Computed values

Bi1 S3 Sb1, ultrathin sheet by HSE06 → ionization energy 6.3 eV
(10-10)-oriented As2 Ga3 P1 surface in P6_3mc, 3.4 Å slab by r²SCAN+D3(BJ) → ionization energy 5.5 eV
(010)-oriented As1 In3 P1 Sb1 surface in Cm, 6.5 Å slab by PW91 → ionization energy 4.9 eV
(100)-oriented baddeleyite-type TiO2 surface in P2_1/c, 14.1 Å slab by rev-vdW-DF2 → ionization energy 7.8 eV; vs experimental value: TiO2 (phase not stated): ionisation energy = 7.3 eV
In1 Sb3 Se3 Te3, ultrathin sheet by LAK (remark: doubtful) → ionization energy 5.3 eV
(11-20)-oriented Br1 Mg2 P1 surface in R3m, 4.2 Å slab by PBE → ionization energy 5.3 eV
(001)-oriented wolframite-type InTaO4 surface, 5.2 Å slab by optB88-vdW → ionization energy 6.9 eV
In2Al3As5 in R3m, (11-20) surface, 8.3 Å film by PBEsol → ionization energy 5.2 eV